bare anatase TiO2(101), surface Ti atom (bonded to 5 O, and to I of the adsorbate; 0.6 Å below the adsorbate-free surface's top heavy atom) beside reacted SiH2I2 (split into H2ISi (on O and Ti) and I (on Ti)), coverage 0.86 per nm²; r²SCAN+rVV10 (remark: other products may be lower); shortest Ti-O bond distance: 1.91 Å; longest Ti–O bond: 2.12 Å; length of the Ti-I bond to the adsorbed species: 2.70 Å